In₂Ni₃Ge (P6/mmm) / HSE06 (remark: without LO-TO splitting) / top zone-centre optical mode: 308 cm⁻¹
half-Heusler HfIrSb (F-43m) / LDA / volume per atom: 20.0 Å^3/atom
Rb₂P₃N₃ (Fmmm) / PBEsol (remark: doubtful: the cell and its end members may not have kept one structure) / mixing energy relative to RbN₃ and RbP₃ in the I4/mcm structure: 141.9 meV/atom
CuPdSr₂As₂ (P6̄m2) / r²SCAN / E_form: -1.03 eV atom⁻¹
Bi₄Ir₄Se₃S (R3) / PBEsol / E_form: -0.27 eV atom⁻¹
BiSeI (C2/m) / HSE06+D3(BJ) / bulk modulus K: 26 GPa
AgNb₂ (I4/mmm) / BEEF-vdW / lowest q = 0 optical phonon frequency ν_opt (minus sign if imaginary): 103.5 cm⁻¹
ordered Sn₀.₁₂₅Ge₀.₁₂₅Si₀.₇₅ (Pmm2) / HSE06 / longest Ge–X distance (X = first-shell neighbor): 2.415 Å
ZnPbSSe (P6₃mc) / PBEsol / E_form: -0.47 eV atom⁻¹
In₂B₃N₅ (I4̄m2), pressurized to 2 GPa / r2SCAN50+SOC / calculated direct gap Eg,dir: 4.832 eV
Bi₅Sn₂Hf₄Sb (Fmm2) / HSE03 / volume per atom: 25.4 Å^3/atom
ordered CdS₀.₅Se₀.₅ (Cm) / HSE06 / E_form: -0.77 eV atom⁻¹
Sr₄Cl₃FAt₄ (I4̄2m) / BEEF-vdW / volume per atom: 33.9 Å^3/atom
Ga₂Sc₂InYN₆ (Cm), using the YInSc₂Al₂N₆ cell parameters / HSE06 / calculated direct gap Eg,dir: 2.573 eV
InScY (P4/nmm) / PBEsol / ρλ perpendicular to the c-axis: 17.59 10⁻¹⁶ Ω m² / ρ0λ along c: 31.03 10⁻¹⁶ Ω m² / Hill-averaged Poisson ratio: 0.332
InTlK₂O₄ (P2/m) / PBEsol / average electron effective mass: 0.30 m_0
Zn₂CdMgO₄ (Pmm2) / SCAN (remark: doubtful: it includes the strain energy of another functional's geometry) / E_form: -1.84 eV atom⁻¹
Nb₂VZrN₄ (P3m1) / MACE-MPA-0 (machine-learned potential) (remark: without LO-TO splitting) / top zone-centre optical mode: 606 cm⁻¹
TiTa7 (P4/mmm) / PBEsol / volume per atom: 17.5 Å^3/atom
NbMoCo2 (Cmmm) / HSE06 / calculated electronic band gap: 0.00 eV
NiTa₈Si₃ (P422) / PBEsol / E_form: -0.55 eV atom⁻¹
InAsS₃Se (P1) / LDA (remark: doubtful) / hole eff. mass (directional harmonic avg.): 0.351 m_0
AlV₃Nb₂ (R3̄m) / PET-OMAD-S (machine-learned potential) / second-order elastic constant C44: 70.00 GPa / Hill-averaged Poisson ratio: 0.337 / isotropic aggregate VP: 5.898 km s⁻¹ / transverse elastic wave velocity in the polycrystal: 2.923 km s⁻¹ / ΘD (elastic): 397.2 K
Al₅Ga₂P₄Sb₃ (R3m), under biaxial strain of +1.5% in the (112̄0) plane / r2SCAN+rVV10 / strain energy: 5.110 meV/atom / average in-plane normal stress (+ tensile, − compressive): 2.246 GPa
Y₂GeSi₂ (Immm) / PBEsol / bulk modulus K: 86 GPa
Ga₃RuCa₂ (R3̄m) / PBEsol / D_calc: 5.843 g/cm3 / mean NN distance: 2.798 Å / unit cell dimension a: 5.470 Å / c-axis lattice parameter: 12.85 Å / mean distance d_avg of the 16 nearest atoms from the Ca site: 3.199 Å
cubic Hf₃N₄ / LDA (VWN) / calculated direct gap Eg,dir: 0.889 eV; vs lab value: band gap = 1.8 eV (cubic Th3P4 type, nearly direct; spectroscopy combined with theory, soft X-ray spectroscopy)
ZrWCoSi2 (I-4m2), -1.5% biaxial strain in the (110) plane / HSE06 / DOS near EF (about ±0.2 eV): 0.339 states/eV per atom / DOS spin polarization near EF: 4.12 % / maximum local spin moment: 1.968 Bohr magnetons / strain energy: 8.830 meV/atom / average in-plane normal stress (+ tensile, − compressive): -6.296 GPa
MgZn3S2Te2 (R3m) / PBEsol / ΘD (elastic): 242.2 K
Y₂BC₃ (Imm2) / PBEsol / DOS near EF (about ±0.4 eV): 0.250 states/eV per atom / max. Γ phonon freq. (computed cell): 872.2 cm⁻¹
Ga₂B₂P₃Sb (R3m) / SCAN (remark: doubtful: it includes the strain energy of another functional's geometry) / E_form: -0.12 eV atom⁻¹
In₃Ag₄Cu (P6̄m2) / r2SCAN+SOC / calculated electronic band gap: 0.00 eV